DFT results

ordered Hf₀.₅Zr₀.₅O₂(010) slab in Pmmn, No. 59, 5.3 Å thick by PET-OMat-S (machine-learned potential) -> surface energy γ 1.67 J m⁻²
FeB-type TiSi in Pnma, (001) surface, 7.4 Å film by DFT (LDA) -> WF 4.28 eV